First-principles data

| crystal | symmetry | case | functional | remark | result |
|---|---|---|---|---|---|
| β-Ga2O3 | - | C_O–H_i complex, O site with Ga coordination number 3 and average bond distance 1.91 Å, supercell moment 0 μB for charge +1, 1 μB for charge 0, metastable atomic arrangement for charge +1 | HSE06 | a lower electronic state was found; one charge is never the lowest (negative U); one vibration describes it poorly; the host also self-traps holes; such barriers missed their lab check, and real ones can be far lower | ΔEb for hole capture, q = 0 (classical, from potential energy curves along the configuration coordinate) 0.02 eV |
| diamond cubic Si | Fd-3m | Sn_Si–N_i complex, net magnetization 1 μB (q = 0), 0 μB (q = -1), metastable geometry for q = 0 | DD-r²SCAN | such barriers missed their lab check, and real ones can be far lower | classical thermal barrier for electron capture from the 1D configuration-coordinate model, starting charge state 0 0.01 eV; Marcus-theory energy barrier to electron capture, initial charge 0 0.01 eV; Marcus-theory energy barrier to hole capture, initial charge -1 0.86 eV |
| monoclinic HfO2 | P21/c | Y on Hf's site next to interstitial H, net spin 0 μB at charge 0 and 1 μB at charge -1 | DD-r²SCAN | one charge is never the lowest (negative U); from an extrapolated curve; such barriers missed their lab check, and real ones can be far lower | classical thermal barrier for electron capture from the 1D configuration-coordinate model, starting charge state 0 0.06 eV; Marcus-theory energy barrier to electron capture, initial charge 0 0.07 eV |
| 4H-CSi | - | Al_Si–Ge_Si complex, h-site Si next to h-site Si, N↑ − N↓ equivalent to 1 μB with defect charge 0 and 0 μB with defect charge -1 | HSE06 | the pair isn't bound at some charges; from an extrapolated curve; such barriers missed their lab check, and real ones can be far lower | ΔEb for hole capture, q = -1 (classical, from potential energy curves along the configuration coordinate) 0.00 eV; Marcus-theory energy barrier to hole capture, initial charge -1 0.00 eV |
| bixbyite In2O3 | - | Mg_In–V_In complex, In sites with 6 O ligands, mean bond length 2.18 Å, and 6 O ligands, mean bond length 2.19 Å, net spin moment 2 μB when the charge is 0 and 1 μB when it is -1 | HISS | the carrier changes its orbital on the way; one vibration describes it poorly; such barriers missed their lab check, and real ones can be far lower | classical thermal barrier for electron capture from the 1D configuration-coordinate model, starting charge state 0 0.03 eV; Marcus-theory energy barrier to electron capture, initial charge 0 0.01 eV |
| alpha-Al2O3 | R-3c | C_O–H_i complex, μ_tot(q = 0) = 1 μB, μ_tot(q = -1) = 0 μB | HSE06 | such barriers missed their lab check, and real ones can be far lower | classical thermal barrier for electron capture from the 1D configuration-coordinate model, starting charge state 0 1.78 eV; Marcus-theory energy barrier to electron capture, initial charge 0 1.38 eV; ΔEb for hole capture, q = -1 (classical, from potential energy curves along the configuration coordinate) 1.49 eV; Marcus-theory energy barrier to hole capture, initial charge -1 0.67 eV |
| β-N4Si3 | P63/m | C_Si–C_Si complex, net magnetization 1 μB (q = -1), 0 μB (q = -2), metastable geometry for q = -2 | r²SCAN | one charge is never the lowest (negative U); such barriers missed their lab check, and real ones can be far lower | classical thermal barrier for electron capture from the 1D configuration-coordinate model, starting charge state -1 0.08 eV; Marcus-theory energy barrier to electron capture, initial charge -1 0.02 eV |
| hexagonal GaN | - | As_N–F_N complex, μ_tot(q = +1) = 1 μB, μ_tot(q = 0) = 0 μB | DD-r²SCAN | one charge is never the lowest (negative U); from an extrapolated curve; such barriers missed their lab check, and real ones can be far lower | ΔEb for hole capture, q = 0 (classical, from potential energy curves along the configuration coordinate) 0.61 eV |